Simulation summary

[MS0] orthorhombic Sc2SSe2 (space group Immm), under biaxial strain of -1.5% in the (001) plane: energy relative to the unstrained cell = 6.120 meV/atom, mean in-plane stress, positive in tension = -2.488 GPa
[MACE-MPA-0+D3(BJ) (machine-learned potential)] triclinic barium lanthanum ruthenium oxide Ba2LaRuO6 (space group P-1), under biaxial strain of -0.5% in the (100) plane (remark: not the ground state): energy relative to the unstrained cell = 0.070 meV/atom, mean in-plane stress, positive in tension = -0.205 GPa